DFT results

When Pb4SSe2Te (#160) is calculated with r²SCAN (remark: doubtful), the mean electron effective mass is 0.16 m_e.

We ran HSE on the (110) surface of SrSn2Se3 (Pmc21) (11.3 Å film) and found that its mean distance to the nearest neighbour is 2.781 Å, its distance between the film's outermost nuclei is 11.49 Å and its shortest distance between two atoms is 2.633 Å.

When a Br dopant on a S site (BrS) (site 3 of 3) in Ag4Rb2S3 (#12) (site fraction 1/12) is calculated with SG4 (remark: doubtful: it includes the strain energy of another functional's geometry), the substitution energy is 0.0 eV.

We ran rVV10 on a neutral Te monovacancy (v(Te)) (site 7 of 8) in MoWV2Te8 (#156) (supercell of 48 atoms) (remark: doubtful: the moment doesn't fit the electron count, so bands are partly filled on this k-mesh) and found that its net spin moment of the cell is 5.078 μB and its largest spin moment on one atom is 1.206 μB.

When neutral Zn on the N site (ZnN) (next to 4 Li, 3 Mg and 1 Zn) in ZnMgLi2N2 (#160) (vs. pure elements, 24 atoms/cell) is calculated with r²SCAN (remark: doubtful), the formation energy is 7.4 eV.

We ran r²SCAN on a Si dopant on a P site (SiP) in AgZnPO4 (silver zinc phosphate) (#82) (site fraction 1/5) and found that its lattice constant a is 5.148 Å, its lattice constant c is 7.408 Å, its mean distance from the doped site to its 4 nearest neighbours is 1.631 Å and its change in volume per atom is -1.111 %.

We ran r²SCAN on Ni2Co2Pd2Ge3 (#38) and found that its volume is 13 Å³/atom.

When the (010) surface of Cu2HgGeSTe3 (Cm) (12.7 Å film) is calculated with GGA-PBEsol, the computed smallest direct gap is 0.343 eV.

When the (10-10) face of AlCu2IrSc4 (#166) (4.0-Å-thick slab) is calculated with LDA, the density of states within about 0.2 eV of the Fermi level is 1.063 states/eV per atom.

When an In dopant on a Mn site (InMn) in cubic perovskite thallium manganese chloride (site fraction 1/6) is calculated with r2SCAN+rVV10, the net spin moment of the cell is 4 μB and the largest spin moment on one atom is 4.486 μB.

We ran MACE-MPA-0 (machine-learned potential) on Mn2Au10AlIn (I4/mmm) and found that its formation energy is -0.1 eV/atom.

When Sc2TeS (P63/mmc) is calculated with r2SCAN+SOC, the density of states within about 0.4 eV of the Fermi level is 0.403 states/eV per atom.